Computed values

LAK on r2SCAN geometries run on amorphous InGaZnO4, Zn atom (bonded to 4 O; 3.84 Å from the defect) at an O vacancy holding one H (charge -1; as H on metal; the missing O was bonded to 1 In and 2 Zn; nearest metals Zn at 1.9 Å, In at 2.2 Å, Zn at 2.4 Å, Ga at 3.0 Å and Zn at 3.5 Å) (remark: such values missed their lab check; a learned potential made the glass; metals trap two of the electrons, and in HSE06 such forms are almost never as stable as charge +1) finished: nuclear quadrupole coupling constant C_Q of ⁶⁷Zn = 23.6 MHz